We ran hybrid DFT (HSE06) on InBN2 (space group P3m1) and found that its theoretical E_g^dir is 1.918 eV. We ran PET-OMat-S (machine-learned potential) on Ru2CuAl2Ga (space group I4/mmm) and found that its G_VRH is 83.64 GPa, its Young's modulus (Voigt–Reuss–Hill average) is 213.2 GPa, its C11 is 287.7 GPa, its C12 is 89.14 GPa, its C13 is 99.72 GPa and its C33 is 267.9 GPa. When PbHfS3 (space group R-3) (keeping the BaHfS3 lattice) is calculated with DFT (PBEsol), the median optical excitation energy is 3.621 eV. When FeAu (space group R-3m) (treated as non-magnetic) is calculated with DFT-LDA, the electronic density of states near the Fermi level (within about 0.4 eV) is 2.063 states/eV per atom. We ran BEEF-vdW on V3Co2 (space group C2/c) (remark: doubtful: it includes the strain energy of another functional's geometry) and found that its E_form is 0.00 eV/atom. We ran r2SCAN+rVV10 on VMo2PtTe8 (space group P2/m) and found that its E_form is -0.22 eV/atom. When Be3Zn3S4Te2 (space group P3m1) is calculated with DFT (PBEsol), the Debye temperature Θ_D from the average sound velocity is 371.5 K. When C6H2Cl2N2O (space group P212121) is calculated with DD-r2SCANH, the theoretical electronic band gap is 4.24 eV.